tetragonal Mo1 O6 W1 in P4mm, pressurized to 4.5 GPa; GGA-PBE (remark: without LO-TO splitting); highest zone-center phonon: 1016 cm-1
trigonal Se1 Te1 Zn2 in P3m1; LDA; hole mass (harmonic mean over directions): 0.206 m_e; shear modulus (Hill average): 27.93 GPa; Young's modulus (Hill average): 72.87 GPa; elastic constant C11: 101.5 GPa; elastic constant C12: 45.94 GPa
hollandite KIr4O8 in I4/m, (001) in-plane biaxial strain of -2%; GGA-PBE (remark: doubtful); density of states within about 0.4 eV of the Fermi level: 0.522 states/eV per atom; energy relative to the unstrained cell: 6.772 meV/atom
InAlPAs in Pmm2, +2% uniaxial strain along [100], other dimensions held; MS2 (remark: doubtful); electron effective mass: 0.14 m_e